| formula | symmetry | system | theory | ⟨δ⟩ relative to Ir metal [mm/s] |
|---|---|---|---|---|
| Ir$_{3}$LaP$_{2}$ | No. 12 | Mössbauer hyperfine parameters of 193Ir | r2SCAN | -0.70 |
| Ba$_{2}$Ir$_{3}$O$_{10}$ | No. 12 | Mössbauer hyperfine parameters of 193Ir | r2SCAN | 0.11 |
| Ir$_{7}$Sc$_{4}$Si$_{6}$ | No. 229 | Mössbauer hyperfine parameters of 193Ir | r2SCAN | 0.20 |
| Ir$_{3}$Sn$_{2}$Zr$_{2}$ | No. 160 | Mössbauer hyperfine parameters of 193Ir | r2SCAN | -0.02 |
| Hf$_{6}$Ir$_{5}$Mn | No. 71 | Mössbauer hyperfine parameters of 193Ir | r2SCAN | 1.47 |
| CoFeHf$_{2}$In$_{2}$Ir$_{2}$ | No. 115 | Mössbauer hyperfine parameters of 193Ir | r2SCAN | 0.52 |
| Ir$_{3}$Ni | No. 139 | Mössbauer hyperfine parameters of 193Ir | r2SCAN | 0.31 |
| GdIr$_{2}$U | No. 11 | Mössbauer hyperfine parameters of 193Ir | r2SCAN | 2.64 |
| Ir$_{4}$La$_{8}$Sr | No. 12 | Mössbauer hyperfine parameters of 193Ir | r2SCAN | 3.73 |
| GaGeIr$_{2}$La | No. 129 | Mössbauer hyperfine parameters of 193Ir | r2SCAN | 0.26 |
| TaVIr2Ge2 | Pm | 193Ir Mössbauer spectrum | r2SCAN | 1.35 |
| Ir$_{6}$TiZn$_{5}$ | No. 65 | Mössbauer hyperfine parameters of 193Ir | r2SCAN | -0.75 |